Calculated properties

When a S_{Si}-S_{Si} pair in Si (silicon) (net spin 1 μB at charge +1 and 0 μB at charge 0) is calculated with HISS (remark: depends on the cell's size; this method missed its lab check), the (+/0) thermodynamic transition level above the valence band edge is 1.32 eV and the (+/0) thermodynamic transition level below the conduction band edge is 0.10 eV.

We ran r2SCAN+rVV10 with HSE06 band edges on the point defect Mo_{i} in ordered Mg0.75Cd0.25Te in P-43m (an ordered alloy) (remark: a lower state may be missing; spin-orbit coupling matters here, and is left out; less sure for a partly filled d or f shell; the host's gap may be too narrow) and found that its (2+/+) thermodynamic transition level above the valence band edge is 0.92 eV, its (2+/+) thermodynamic transition level below the conduction band edge is 1.83 eV, its (+/0) thermodynamic transition level above the valence band edge is 2.15 eV and its (+/0) thermodynamic transition level below the conduction band edge is 0.60 eV.

When a Nb_{Zr}-Si_{Zr} pair in monoclinic zirconium oxide (in its lowest form at each charge) is calculated with HSE06 (remark: its two charges lie on unlike sites or axes; not checked against measurements), the (0/−) thermodynamic transition level above the valence band edge is 4.48 eV, the dε(0/-1)/dP, referenced to the VBM is 17 meV/GPa and the ∂(E_CBM − ε(0/-1))/∂P is -21 meV/GPa.

We ran HSE06 on the point defect Nb_{Y} in YAG (yttrium aluminum garnet) in Ia-3d (remark: less sure for a partly filled d or f shell; the carriers may be the host's own; a charge may not be stable; the host's gap may be too narrow) and found that its (0/−) thermodynamic transition level above the valence band edge is 5.94 eV and its (0/−) thermodynamic transition level below the conduction band edge is 0.34 eV.

When interstitial H inside the layer in free-standing monolayer 1T-ZrSe2 is calculated with rev-vdW-DF2 (remark: depends on the cell's size; the same atoms are lower as another defect; one charge is never the lowest in HSE06 (negative U); such values missed their lab check), the (+/0) thermodynamic transition level above the valence band edge is -0.11 eV, the (+/0) thermodynamic transition level below the conduction band edge is 0.57 eV and the (+1/0) charge transition level relative to the vacuum level is -5.87 eV.

We ran DD-RSH-CAM on the point defect Ag_{i} in Zn2SnO4 (zinc orthostannate) in P4122 (remark: a lower state may be missing; less sure for a partly filled d or f shell; the host's gap may be too wide; the guest may have taken a host atom's site; this method missed its lab check) and found that its (3+/2+) thermodynamic transition level above the valence band edge is 1.49 eV and its (3+/2+) thermodynamic transition level below the conduction band edge is 3.29 eV.

We ran r2SCAN on a vacancy of Ti in anatase TiO2 in I41/amd (net spin 2 μB at charge 0 and 1 μB at charge -1, in a metastable form at charge 0) (remark: one charge is never the lowest (negative U); this method missed its lab check) and found that its (0/−) thermodynamic transition level above the valence band edge is 0.47 eV and its (0/−) thermodynamic transition level below the conduction band edge is 2.06 eV.

When the point defect Ag_{Ga} in GaSb (gallium antimonide) is calculated with HSE06 (remark: an unsure finite-size correction; spin-orbit coupling matters here, and is left out; may be too deep; less sure for a partly filled d or f shell), the (0/−) thermodynamic transition level above the valence band edge is 0.19 eV, the (0/−) thermodynamic transition level below the conduction band edge is 0.69 eV, the (−/2−) thermodynamic transition level above the valence band edge is 0.43 eV and the (−/2−) thermodynamic transition level below the conduction band edge is 0.45 eV.

We ran DD-r2SCAN on a N_{O}-V_{O} pair in β-gallia in C2/m (on the O site with 4 Ga neighbours at a mean 2.01 Å and the O site with 4 Ga neighbours at a mean 2.01 Å, net spin 1 μB at charge +2 and 0 μB at charge +1, in a metastable form at charge +2) and found that its (2+/+) thermodynamic transition level above the valence band edge is 1.87 eV and its (2+/+) thermodynamic transition level below the conduction band edge is 3.67 eV.

When the point defect Br_{Te} in hexagonal molybdenum ditelluride is calculated with G0W0 from r2SCAN + r2SCAN+rVV10 relaxation energies (remark: not converged with the cell's size; not checked against measurements), the (+/0) thermodynamic transition level above the valence band edge is 0.90 eV.

When the point defect W_{i} in Si2CN4 (silicon carbodiimide nitride) in Aea2 is calculated with r2SCAN with HSE06 band edges (remark: a lower state may be missing; spin-orbit coupling matters here, and is left out; less sure for a partly filled d or f shell; the host's gap may be too narrow), the (+/0) thermodynamic transition level above the valence band edge is 1.93 eV, the (+/0) thermodynamic transition level below the conduction band edge is 3.85 eV, the (0/−) thermodynamic transition level above the valence band edge is 4.07 eV and the (0/−) thermodynamic transition level below the conduction band edge is 1.71 eV.

We ran dielectric-dependent range-separated hybrid r2SCAN on 2% biaxially tensile-strained free-standing ML 2H-MoS2 containing one F_S defect (remark: such values missed their lab check) and found that its (+/0) thermodynamic transition level above the valence band edge is 1.11 eV, its (+/0) thermodynamic transition level below the conduction band edge is 1.13 eV and its (+1/0) charge transition level relative to the vacuum level is -5.40 eV.

When the point defect Fe_{In} in InP (indium(III) phosphide) (in its lowest form at each charge) is calculated with r2SCAN, the (0/−) thermodynamic transition level above the valence band edge is 0.71 eV, the dε(0/-1)/dP, referenced to the VBM is -2 meV/GPa and the ∂(E_CBM − ε(0/-1))/∂P is 88 meV/GPa. When InP (F-43m) is measured, the defect level above the valence band is 0.73 eV (for Fe, acceptor).

When Zn on Al's site next to a vacancy of Al in alpha-Al2O3 in R-3c (in its lowest form at each charge) is calculated with r2SCAN (remark: the pair may not be bound; its two charges lie on unlike sites or axes; not checked against measurements), the (2−/3−) thermodynamic transition level above the valence band edge is 1.34 eV, the dε(-2/-3)/dP, referenced to the VBM is 15 meV/GPa and the ∂(E_CBM − ε(-2/-3))/∂P is 35 meV/GPa.

When N on O's site in rutile SnO2 in P42/mnm (net spin 2 μB at charge +1 and 1 μB at charge 0) is calculated with HSE06 (remark: one charge is never the lowest (negative U)), the (+/0) thermodynamic transition level above the valence band edge is 0.32 eV and the (+/0) thermodynamic transition level below the conduction band edge is 2.54 eV.

When the point defect N_{O} in hafnon (hafnium orthosilicate) is calculated with DD-RSH-CAM (remark: an unsure finite-size correction; the carriers may be the host's own; a charge may not be stable; this method missed its lab check), the (5+/4+) thermodynamic transition level above the valence band edge is 1.31 eV and the (5+/4+) thermodynamic transition level below the conduction band edge is 7.58 eV.

When the point defect Gd_{Al} in zincblende aluminium phosphide is calculated with HSE06 (remark: not converged with the cell's size; a charge may not be stable; 4f levels left out), the (2+/+) thermodynamic transition level above the valence band edge is 0.09 eV and the (2+/+) thermodynamic transition level below the conduction band edge is 2.20 eV.

When the point defect Sn_{Mg} in ordered Mg0.125Zn0.875Se in F-43m (an ordered alloy) is calculated with r2SCAN with HSE06 band edges (remark: the host's gap may be too narrow), the (2+/+) thermodynamic transition level above the valence band edge is 1.31 eV, the (2+/+) thermodynamic transition level below the conduction band edge is 1.19 eV, the (+/0) thermodynamic transition level above the valence band edge is 1.76 eV and the (+/0) thermodynamic transition level below the conduction band edge is 0.74 eV.

We ran HSE06 on the point defect Co_{Ti} in tetragonal strontium titanium oxide in I4/mcm (net spin 3 μB at charge 0 and 4 μB at charge -1, in a metastable form at charge 0) (remark: depends on the cell's size; the host itself traps this carrier about as well; may include a distortion of the host itself) and found that its (0/−) thermodynamic transition level above the valence band edge is 0.61 eV and its (0/−) thermodynamic transition level below the conduction band edge is 2.74 eV.

When an Al_{C}-Mg_{C} pair in diamond (carbon) (in its lowest form at each charge) is calculated with DD-r2SCAN, the (0/−) thermodynamic transition level above the valence band edge is 1.61 eV, the dε(0/-1)/dP, referenced to the VBM is 1 meV/GPa and the ∂(E_CBM − ε(0/-1))/∂P is 4 meV/GPa.

We ran rev-vdW-DF2 on free-standing 1T-SnS2 monolayer with Zn replacing Sn beside a V_S (remark: one charge is never the lowest in HSE06 (negative U); such values missed their lab check) and found that its (+/0) thermodynamic transition level above the valence band edge is 0.06 eV, its (+/0) thermodynamic transition level below the conduction band edge is 1.43 eV and its (+1/0) charge transition level relative to the vacuum level is -6.89 eV.

We ran G0W0 from r2SCAN + r2SCAN relaxation energies on the point defect N_{O} in cubic lanthanum(III) oxide (remark: r2SCAN misplaces the host's 4f levels; the host's gap may be too narrow; not converged with the cell's size; not checked against measurements) and found that its (0/−) thermodynamic transition level above the valence band edge is 2.43 eV.

When the point defect Re_{Ti} in ordered PbZr0.5Ti0.5O3 in R3m is calculated with r2SCAN with HSE06 band edges (remark: spin-orbit coupling matters here, and is left out; less sure for a partly filled d or f shell; a charge may not be stable; the host's gap is unsure), the (3+/2+) thermodynamic transition level above the valence band edge is 1.78 eV, the (3+/2+) thermodynamic transition level below the conduction band edge is 2.09 eV, the (2+/+) thermodynamic transition level above the valence band edge is 2.01 eV, the (2+/+) thermodynamic transition level below the conduction band edge is 1.87 eV, the (+/0) thermodynamic transition level above the valence band edge is 2.17 eV and the (+/0) thermodynamic transition level below the conduction band edge is 1.70 eV.

We ran r2SCAN on a N_{O}-Zr_{Si} pair in low quartz (silicon dioxide) (in its lowest form at each charge) (remark: not checked against measurements) and found that its (2+/+) thermodynamic transition level above the valence band edge is 0.73 eV.

We ran DD-r2SCAN on the point defect As_{O} in bixbyite indium sesquioxide in Ia-3 (net spin 0 μB at charge +3 and 1 μB at charge +2, in a metastable form at charge +3) (remark: it has rearranged away from the named sites; one charge is never the lowest (negative U)) and found that its (3+/2+) thermodynamic transition level above the valence band edge is 2.52 eV and its (3+/2+) thermodynamic transition level below the conduction band edge is 1.00 eV.

When a F_{O}-Lu_{Hf} pair in monoclinic hafnium dioxide (in its lowest form at each charge) is calculated with HSE06 (remark: not checked against measurements), the (+/0) thermodynamic transition level above the valence band edge is 0.24 eV, the dε(+1/0)/dP, referenced to the VBM is 0 meV/GPa and the ∂(E_CBM − ε(+1/0))/∂P is 1 meV/GPa.

When the point defect Cl_{Se} in 2H-tungsten diselenide (net spin 0 μB at charge +1 and 1 μB at charge 0) is calculated with HSE06, the (+/0) thermodynamic transition level above the valence band edge is 1.23 eV and the (+/0) thermodynamic transition level below the conduction band edge is 0.20 eV.

We ran DD-RSH-CAM on the point defect N_{i} in bixbyite scandium(III) oxide (remark: a lower state may be missing; the host's gap may be too wide; this method missed its lab check) and found that its (3+/2+) thermodynamic transition level above the valence band edge is 1.62 eV, its (3+/2+) thermodynamic transition level below the conduction band edge is 5.66 eV, its (2+/0) thermodynamic transition level above the valence band edge is 3.02 eV, its (2+/0) thermodynamic transition level below the conduction band edge is 4.26 eV, its (0/−) thermodynamic transition level above the valence band edge is 3.88 eV and its (0/−) thermodynamic transition level below the conduction band edge is 3.39 eV.

We ran HSE06 on the point defect Tc_{Al} in AlN (aluminum nitride) (net spin 1 μB at charge +1 and 0 μB at charge 0) and found that its (+/0) thermodynamic transition level above the valence band edge is 2.84 eV and its (+/0) thermodynamic transition level below the conduction band edge is 2.75 eV.